r²SCAN gives Si3Ge (P-4m2) doped with titanium to 7.5×10²⁰ cm⁻³ (6.25% of the germanium sites) (ordered alloy supercell, periodic charge-neutral doping, pristine r2SCAN lattice constants, SOC not included) (remark: not checked against measurements) an energy of the conduction valley at 0.33 along Γ→Z above the CBM, undoped host of 0.189 eV.

r²SCAN gives Si3Ge (P-4m2) with Se on 6.25% of the Ge sites (7.5×10²⁰ cm⁻³) (ordered alloy, periodic array of neutral dopants, at the undoped r2SCAN lattice, no spin-orbit coupling) (remark: not checked against measurements; its carriers are neither clearly free nor bound) an energy of the conduction valley at 0.33 along Γ→Z above the CBM, undoped host of 0.189 eV.

TASK on r²SCAN geometries predicts that Si3Ge (P-4m2) doped with manganese to 7.5×10²⁰ cm⁻³ (6.25% of the germanium sites) (ordered alloy supercell, periodic charge-neutral doping, pristine r2SCAN lattice constants, SOC not included) (remark: not checked against measurements; its carriers are neither clearly free nor bound) has an energy of the conduction valley at 0.33 along Γ→Z above the CBM, undoped host of 0.254 eV and a Δ(E_valley − E_CBM) on doping for the conduction valley at fraction 0.33 from Γ toward Z of -0.059 eV.